DFT results

DFT-PBEsol run on CoHfSi(010) surface in Pnma, 7.6 Å thick film finished: surface energy = 2.77 J m-2
PET-MAD-S 1.6 (machine-learned potential) run on SrTiF6 in Fm-3m, (110) surface, 9.1 Å film finished: surface energy = 0.57 J m-2
DFT-r2SCAN run on Sr2RuH6 in Fm-3m, (110) surface, 5.3 Å film finished: surface energy = 0.75 J m-2
DFT-HSE06 run on GeNiSr₂(112̄0) surface in R3m, 8.4 Å thick film (remark: doubtful: it includes the strain energy of another functional's geometry) finished: surface energy = 0.66 J m-2
DFT-r2SCAN run on CsRbTe₃(110) surface in Cmc2₁, 6.8 Å thick film finished: surface energy = 0.15 J m-2
DFT-HSE06 run on Cl₄CrRb₂(100) surface in I4/mmm, 12.4 Å thick film (remark: doubtful: it includes the strain energy of another functional's geometry) finished: surface energy = 0.15 J m-2
DFT-r2SCAN run on Ca3YZr2N6 in C2/m, (010) surface, 10.0 Å film finished: surface energy = 2.05 J m-2
DFT-r2SCAN run on Nb₈Pd(001) surface in Fmmm, 13.7 Å thick film finished: surface energy = 2.56 J m-2
DFT-r2SCAN run on SrMgPd2 in R-3m, (11-20) surface, 4.5 Å film finished: surface energy = 0.95 J m-2
PBEsol+D3(BJ) run on AuI₇Pb₂(100) surface in P1̄, 12.9 Å thick film (remark: doubtful: it includes the strain energy of another functional's geometry) finished: surface energy = 0.34 J m-2
DFT-r2SCAN run on Mo₂Ru₃W(112̄0) surface in P6̄m2, 5.5 Å thick film finished: surface energy = 2.86 J m-2
r²SCAN+SOC run on HfSi₂Ta₃(110) surface in Fmm2, 8.8 Å thick film (remark: doubtful: it includes the strain energy of another functional's geometry) finished: surface energy = 2.54 J m-2